Calculated properties

formula  symmetry  method  net magnetic moment [μB/atom]
Cu2SiSeS2  Imm2, orthorhombic  r2SCAN meta-GGA  0.00
CsNaPbO3  C2/c, monoclinic  r2SCAN+rVV10  0.00
TaNiB2  Pnma, orthorhombic  r2SCAN meta-GGA  0.00
sulvanite Cu3NbTe4  P-43m, cubic  r2SCAN+rVV10  0.00